Computed values

We ran r²SCAN-D4//ωB97X-D3(BJ) on the gas-phase reaction e + GaF2(OH) → GaF(OH) + F⁺ + 2e (remark: not checked against measurements) and found that its 0 K thermochemical limit for the reaction is 22.65 eV.
When the gas-phase reaction LaCp2(CF3) → LaCp2 + CF3 is calculated with PBE0-D3(BJ), the reactant La-C distance to the leaving group is 2.550 Å, the cumulative Wiberg-Mayer bond order of the leaving ligand to the remaining fragment is 0.61, the relaxed bond stiffness (inverse compliance) of the bond being cleaved is 120 N/m, the sum of Bader atomic charges over the leaving ligand in the reactant is -0.75 e and the unrelaxed electronic dissociation energy is 407 kJ mol⁻¹.